DFT results

At the r2SCAN+rVV10 level, Cs₆H₄S in No. 63 shows an average Bader volume of Cs of 41.7 Å3, an average Bader volume of H of 19.4 Å3 and an average Bader volume of S of 41.8 Å3.
At the r2SCAN level, Au₂ZnIn in No. 11 shows an atomic volume of 18.8 Å3/atom.